| Formula | Symmetry | Case | Functional | Remark | Result |
|---|---|---|---|---|---|
| SiO2 on Si3N4 (model 2) | - | N atom (bonded to 3 Si at 1.73 to 1.77 Å; 3.2 Å from the defect's centre; 5.2 Å into the amorphous Si3N4 from the interface) at a Si dangling bond (backed by three N) (charge -1; 5.4 Å into the amorphous Si3N4 from the interface) in a stack | HSE06 ΔSCF | atoms' shifts narrowly missed their lab check; one small model of the interface; the defect has rebonded away from its first site | N 1s CLS vs. the same atom with the defect absent -0.22 eV |
| isolated neutral S–Hf diatomic system | - | lowest electronic state found | scalar-relativistic r2SCAN | - | energy difference ΔE between the second-lowest and lowest electronic configurations found at a separation of 1.4 Å 0.39 eV; energy difference ΔE between the second-lowest and lowest electronic configurations found at a separation of 1.5 Å 0.52 eV; energy difference ΔE between the second-lowest and lowest electronic configurations found at a separation of 1.6 Å 0.57 eV; energy difference ΔE between the second-lowest and lowest electronic configurations found at a separation of 1.8 Å 0.56 eV; energy difference ΔE between the second-lowest and lowest electronic configurations found at a separation of 2 Å 0.47 eV |
| bare Si0.5Ge0.5(100), with buckled dimers (p(2×2)) versus amorphous SiO2 with 4.1 OH per nm² | - | initial uptake of PCl3 with no inhibitor, precursor at 10 Pa | transition-state theory on optB88-vdW//r2SCAN+rVV10 (no better than guessing on published processes) | r2SCAN+rVV10 missed its lab check on sticking probabilities; first steps on ideal surfaces, not a film's selectivity; one patch of a glass that a learned potential made; the limits are for a further step that takes 1 s or no time; the slab has a lower form; this approach missed its lab check on selectivity; uptake on bare SiGe may be too high | lower limit of the log10 uptake rate ratio (bare SiGe to SiO2) at 600 °C 5.9; upper limit of log10 uptake-rate selectivity for bare SiGe over SiO2 at 600 °C 7.5 |
| single Pt adatom on a freestanding 1T-PtSe2 monolayer | - | - | r2SCAN+rVV10 | - | stable charge state at midgap Fermi level 0.00 e |
| gaseous TaCl5(C2H4) | - | name: pentachloro(ethylene)tantalum | r2SCAN-D4//ωB97X-D3(BJ) | not checked against measurements | vertical ionization potential 9.99 eV; adiabatic ionisation energy to the rearranged cation 9.03 eV; vertical electron affinity EA_v 2.09 eV; adiabatic EA 2.67 eV; negative-ion vertical detachment energy 3.22 eV |
| CH2CCHCH* fragmentation step giving C2H2* + CH2C* on an Ir(111) slab | - | - | rev-vdW-DF2 | not checked against measurements | reaction energy E_rxn, non-interacting separate adsorbates -0.28 eV |
| amorphous In-Ga-Zn oxide (In:Ga:Zn = 1:1:2) | - | O atom (neighbours Zn at 2.06 Å (which has 5 O), In at 2.11 Å (4 O), In at 2.14 Å (5 O), Ga at 2.20 Å (5 O); 2.65 Å from the defect) at an O vacancy (charge +1; the missing O was bonded to 1 In, 1 Ga and 2 Zn; nearest metals Zn at 1.8 Å, In at 2.0 Å, Zn at 2.3 Å, Ga at 2.5 Å and Zn at 3.2 Å) | HSE06 on r2SCAN geometries | not checked against measurements; a learned potential made the glass; it may ionize in a larger cell; this form is never the stable one in HSE06 | ¹⁷O Fermi contact term -88.0 MHz; ¹⁷O hyperfine coupling A_xx (smallest-magnitude principal value) -74.0 MHz; intermediate-magnitude principal value of the ¹⁷O hyperfine tensor -74.0 MHz; largest-magnitude principal value of the ¹⁷O hyperfine tensor -117 MHz |
| bare Mo(110) | - | F atom (in CF; bonded to C) of reacted CF2 (split into CF (on Mo) and F (on Mo)), coverage 0.89 per nm² | r2SCAN+rVV10 | other products may be lower | F-C bond distance 1.36 Å; z − z(top heavy atom of the adsorbate-free surface) 2.7 Å |
| Sb_Ge in free-standing puckered monolayer GeSe | - | - | r2SCAN+rVV10 + SOC | such values missed their lab check | charge-state transition level (-/+) referenced to the VBM 0.87 eV; charge-state transition level (-/+) under the CBM 0.70 eV; vacuum-referenced (+1/-1) charge transition level -4.10 eV |
| Ge(110), with one H on each top Ge atom | - | etch step (*Ge)(*GeH)2GeH + MeOH(g) → (*Ge)(*GeH)2Ge(OCH3) + H2(g) (MeOH replacing H), 1.36 nm² cell | transition-state theory on RPBE//r2SCAN+rVV10 | r2SCAN+rVV10 missed its lab check on barriers | base-10 logarithm of the reaction rate in s⁻¹ per unoccupied site, starting from the gaseous reactant at 1 Torr and 25 °C -29.8; base-10 logarithm of the reaction rate in s⁻¹ per unoccupied site, starting from the gaseous reactant at 1 Torr and 250 °C -16.0; base-10 logarithm of the reaction rate in s⁻¹ per unoccupied site, starting from the gaseous reactant at 1 Torr and 600 °C -8.5 |
| rutile SnO2 | P42/mnm | N on O's site next to Nb on Sn's site, charge 0, atom: Sn with 5 O at 2.05 to 2.08 Å and 1 N at 2.08 Å, 2.1 Å from the defect | HSE06 ΔSCF on r2SCAN geometries | such values missed their lab check, which had only other elements | binding-energy shift of the Sn 3d photoemission peak from its position in the defect-free material -0.22 eV |
| amorphous oxide with a metal composition of In:Ga:Zn = 5:1:6 | - | Zn atom (bonded to 4 O; 3.75 Å from the defect) at an O vacancy (charge +2; the missing O was bonded to 2 In and 2 Zn; nearest metals Zn at 2.3 Å, In at 2.4 Å, Zn at 2.5 Å, In at 2.6 Å and Zn at 3.0 Å) | HSE06 on r2SCAN geometries | such values missed their lab check; a learned potential made the glass | ⁶⁷Zn quadrupolar coupling constant C_Q -17.6 MHz |
| amorphous TiO2 with 4.1 OH per 100 Å² of surface | - | reaction O-H* + Ti(NMe2)4 → O-Ti(NMe2)3* + HNMe2 (Ti(NMe2)4 = tetrakis(dimethylamido)titanium) at a full inhibitor layer of aniline (bound by aniline + OH* → C6H6N* + H2O; 2.7 per nm²), 1.46 nm² cell | rev-vdW-DF2//r2SCAN+rVV10 | not checked against measurements; a surface atom is drawn up, over an unknown barrier; one patch of a glass that a learned potential made | reaction energy before product desorption, relative to the separated reactants -1.28 eV; reaction energy to the fully separated products, referenced to the separated reactants -0.19 eV |
| clean, 2×1-reconstructed (001) face of silicon | - | band of the wag of SiH2 bonded to Si (mixed with the wag of H bonded to two Si; one mode per cell) at the reacting site after the step Si2H6(g) → Si2H5* + H* (at the two atoms of one dimer (bare Si and bare Ge)), 2.4 nm² cell | rev-vdW-DF2 | not checked against measurements; the product may have lower forms | infrared band strength per cell for out-of-plane polarisation 23 km/mol |
| the gas-phase reaction Mg(OMe)2 + NH3 → Mg(NH2)(OMe) + MeOH | - | - | ωB97M-V//PBE0-D3(BJ) | not checked against measurements | reaction enthalpy at 298 K 56.3 kJ mol⁻¹; Gibbs free energy change of the reaction at 298 K and 1 bar 52 kJ mol⁻¹; Gibbs free energy change of the reaction at 500 K and 1 bar 47 kJ mol⁻¹; Gibbs free energy change of the reaction at 700 K and 1 bar 41 kJ mol⁻¹ |
| gas-phase reaction Zr(NEt2)(OMe)3 → ZrH(OMe)3 + EtN=CHMe | - | - | ωB97M(2)//PBE0-D3(BJ) | not checked against measurements; the saddle lies below the separated products | enthalpy of activation at 298 K (one step) 155.3 kJ mol⁻¹ |
| nitrided Si(001)/SiO2 stack | - | O atom (bonded to 2 Si at 1.61 to 1.64 Å with an angle of 152°; 2.0 Å from the defect's centre; 5.5 Å into the amorphous SiO2 from the interface) at a Si dangling bond (backed by three O) with added F (charge 0; 5.6 Å into the amorphous SiO2 from the interface) in a stack | PBEsol ΔSCF on HSE06 geometries | atoms' shifts narrowly missed their lab check; one small model of the interface | O 1s core-level shift with respect to the mean binding energy in the interior of a-SiO2 without the defect 0.29 eV; initial-state (IS) core-level shift ΔE_IS of O 1s, with the mean binding energy inside the defect-free amorphous SiO2 taken as zero 0.24 eV; screening contribution to the O 1s binding-energy shift with respect to the average inside the a-SiO2 without the defect 0.05 eV |
| NiSi (nickel monosilicide) | No. 62 | neutral point defect V_Ni, rich limits set by the pure elements or spontaneous vacancies, ignoring other compounds | RPBE on r2SCAN geometries | not checked against measurements | formation energy under Ni-rich conditions 1.89 eV; formation energy under Si-rich conditions 0.97 eV |
| methylated amorphous SiO2 with 2.8 Si-CH3/nm² and 1.4 OH/nm² (model of SiOCH) | - | reaction AcOH → OAc* + H* (by O-H scission, opening one of the surface's Si-O bonds; AcOH = acetic acid), 1.45 nm² cell | rev-vdW-DF2//r2SCAN+rVV10 | not checked against measurements; one patch of a glass that a learned potential made; the slab may have a lower form | reaction energy before product desorption, relative to the separated reactants 0.23 eV |
| TiN(001)/m-HfO2(010)/TiN(001) stack with an interstitial H | - | 3.1 Å inside the electrode from interface 1, 9.4×10¹³ per cm² | DFT (PBEsol) | one site in one model | net Bader charge of the H atom -0.32 e |
| clean (110) surface of molybdenum in comparison with amorphous SiO2 bearing 4.1 OH per square nanometer | - | initial uptake of bis(cyclopentadienyl)dihydridomolybdenum with no inhibitor, precursor at 10 Pa | transition-state theory on r2SCAN+rVV10 (no better than guessing on published processes) | this method missed its lab check on sticking probabilities; first steps on ideal surfaces, not a film's selectivity; one patch of a glass that a learned potential made; the slab has a lower form; this approach missed its lab check on selectivity; uptake on Mo(110) may be too high; uptake on SiO2 may be too high | log10 of the uptake rate ratio of Mo(110) to SiO2 at 350 °C 6.5 |
| OH-terminated m-HfO2(-111) (terminal OH: 2.3 nm⁻², bridging OH: 2.3 nm⁻²) | - | surface O atom (bonded to 2 Hf, and to Zn of the adsorbate; 0.7 Å below the adsorbate-free surface's top heavy atom) beside the adsorbed product of the step O-H* + ZnEt2 → O-ZnEt* + C2H6, coverage 0.76 per nm² | r2SCAN on r2SCAN+rVV10 geometries | the product may have lower forms | net Bader charge of the oxygen atom in the ground state -1.28 e; Bader charge of O with the core hole (hole charge included) -0.78 e |
| GaN(10-10) slab with each top Ga terminated by a single NH2 and each top N by a single H | - | surface Ga atom (bonded to 4 N; 2.7 Å below the surface's top heavy atom; one of 6 alike) | HSE06 ΔSCF on r2SCAN+rVV10 geometries | its lab check passed, but had no case like this | E_B(Ga 2p3/2) − E_B(substrate Ga 2p3/2) 0.23 eV |
| amorphous oxide with a metal composition of In:Ga:Zn = 2:1:1 | - | hydroxyl's H at interstitial H (charge -1; with two electrons trapped on metals) | r2SCAN meta-GGA | such values missed their lab check, which had only other elements; a learned potential made the glass; most sites may ionize in a larger cell; some sites aren't minima in HSE06; most sites include a lasting rearrangement of the glass; most sites are probably less stable than at charge +1 | unsigned quadrupolar coupling C_Q of the ²H nucleus, average of the 4 sites where its oxygen atom has bonds to 1 In and 1 Ga 0.218 MHz; size of the quadrupole coupling C_Q of ²H (mean over the 3 sites where its O is bonded to 1 In, 1 Ga and 1 Zn) 0.264 MHz; unsigned quadrupolar coupling C_Q of the ²H nucleus, average of the 3 sites where its oxygen atom has bonds to 1 In and 2 Zn 0.192 MHz |